DFT results

We ran rev-vdW-DF2 on the band of the B-O stretch of OH bonded to B (mixed with the B-O stretch of O bonded to B and Si; one mode per cell) at the reacting site after the step B-O-H* + Hf(NMe2)4 → B-O-Hf(NMe2)3* + HNMe2 (earlier: BCl3 binds at O-H and loses Cl as HCl, then H2O replaces the grafted group's Cl with OH, releasing HCl (twice)) on OH-terminated α-cristobalite SiO2(101) with 4.9 single Si-OH groups per nm² (supercell cross-section 1.6 nm²) (remark: the product may have lower forms) and found that its average bond length for the stretching mode is 1.395 Å. We ran GGA-PBEsol on the band of the Hf-N stretch of NH bonded to three Hf (mixed with the bend of NH bonded to three Hf; the higher in wavenumber of 2 such; one mode per cell) at the reacting site after the step N-H* + HfCl4 → N-HfCl3* + HCl on monoclinic HfO2(001) after amination, bearing bridging NH2 at 3.8 nm⁻² and bridging OH at 3.8 nm⁻² (supercell cross-section 1.1 nm²) (remark: the product may have lower forms) and found that its average bond length for the stretching mode is 2.074 Å.